First-principles data

Q: What does DFT-r2SCAN give for the calcium cobalt phosphide CaCo2P2 (I4/mmm, no. 139)?
A: The net magnetic moment μ is 0.28 μ_B/atom.

Task: estimate the r²SCAN+U result for the cobalt gallium oxide CoGa2O5 (Pnnm, no. 58).
Answer: net magnetic moment μ 0.00 μ_B/atom

Task: estimate the r²SCAN+U result for Ge3MoO6 (P-31c).
Answer: net magnetic moment μ 0.00 μ_B/atom

Q: What does DFT-r2SCAN give for the ruthenium niobium oxide RuNb2O5 (Cm, no. 8)?
A: The net magnetic moment μ is 0.00 μ_B/atom.

Task: estimate the r²SCAN+rVV10 result for Th3IrH4O4 (P4/mmm, no. 123).
Answer: net magnetic moment μ 0.00 μ_B/atom

Q: What does r²SCANh give for the iron molybdenum oxide Fe4Mo3O14 (I-42m, no. 121) (remark: the magnetic order is undecided)?
A: The net magnetic moment μ is 0.00 μ_B/atom.

Task: estimate the r²SCAN+rVV10 result for the ruthenium indium antimonide Ru2InSb5 (Pc, no. 7).
Answer: net magnetic moment μ 0.00 μ_B/atom

Task: estimate the r²SCAN+U+rVV10 result for TiAsO3 (C2, no. 5).
Answer: net magnetic moment μ 0.00 μ_B/atom

Q: What does DFT-r2SCAN give for CsCrAs (P4/nmm)?
A: The net magnetic moment μ is 0.00 μ_B/atom.

Q: What does DFT-r2SCAN give for In(NO2)3 (R-3)?
A: The net magnetic moment μ is 0.00 μ_B/atom.

Q: What does DFT-r2SCAN give for Co3Ni4Pt intermetallic (P-6m2, no. 187)?
A: The net magnetic moment μ is 1.16 μ_B/atom.

Q: What does DFT-r2SCAN give for VCrGe2 (C2/m)?
A: The net magnetic moment μ is 0.00 μ_B/atom.

Task: estimate the DFT-r2SCAN result for HfMoN (P4/nmm).
Answer: net magnetic moment μ 0.00 μ_B/atom

Q: What does r²SCAN+rVV10 give for MgZrAs2Se6 (Pc, no. 7)?
A: The net magnetic moment μ is 0.00 μ_B/atom.

Task: estimate the DFT-r2SCAN result for TaV2In (Cmmm).
Answer: net magnetic moment μ 0.00 μ_B/atom

Task: estimate the DFT-r2SCAN result for Ni4Mn3Fe2Si3O16 (R3m, no. 160).
Answer: net magnetic moment μ 0.46 μ_B/atom

Q: What does r²SCAN+rVV10 give for the yttrium scandium telluride YSc3Te6 (Fdd2, no. 43)?
A: The net magnetic moment μ is 0.00 μ_B/atom.

Task: estimate the r²SCAN+U result for the titanium niobium oxide TiNb3O6 (R-3, no. 148).
Answer: net magnetic moment μ 0.00 μ_B/atom

Task: estimate the DFT-r2SCAN result for the niobium technetium oxide Nb3TcO10 (I4/mmm, no. 139).
Answer: net magnetic moment μ 0.00 μ_B/atom

Q: What does r²SCAN+rVV10 give for MnGaAlTe3Se (P1, no. 1)?
A: The net magnetic moment μ is 0.00 μ_B/atom.

Task: estimate the r²SCAN+rVV10 result for MgRu3Sb3 (P-4).
Answer: net magnetic moment μ 0.00 μ_B/atom

Task: estimate the DFT-r2SCAN result for Sc2RhIr4AlB2 (P4/mbm, no. 127).
Answer: net magnetic moment μ 0.00 μ_B/atom

Q: What does DFT-r2SCAN give for the rubidium cerium mercury oxide RbCeHgO3 (P-62m, no. 189)?
A: The net magnetic moment μ is 0.00 μ_B/atom.

Task: estimate the DFT-HSE06 result for O3-LiMoO2.
Answer: net magnetic moment μ 0.00 μ_B/atom

Q: What does DFT-r2SCAN give for CaSO4 (R3m, no. 160)?
A: The net magnetic moment μ is 0.00 μ_B/atom.

Q: What does DFT-r2SCAN give for SiB3N4 (R-3m, no. 166)?
A: The net magnetic moment μ is 0.00 μ_B/atom.

Task: estimate the DFT-PBEsol result for Nb2AsP (Pmn21, no. 31).
Answer: net magnetic moment μ 0.00 μ_B/atom

Task: estimate the DFT-r2SCAN result for the indium boride In9B (C2/m, no. 12).
Answer: net magnetic moment μ 0.00 μ_B/atom

Q: What does DFT-PBEsol give for Li2TaMoCo4 (P4/mmm)?
A: The net magnetic moment μ is 0.00 μ_B/atom.

Task: estimate the DFT-r2SCAN result for PaMn3Ni2 intermetallic (Amm2, no. 38).
Answer: net magnetic moment μ 0.00 μ_B/atom

Q: What does DFT-HSE06 give for NaBaMnTaO6 (F-43m, no. 216)?
A: The net magnetic moment μ is 0.00 μ_B/atom.

Task: estimate the DFT-r2SCAN result for zinc blende CrS (remark: the magnetic order is undecided).
Answer: net magnetic moment μ 2.00 μ_B/atom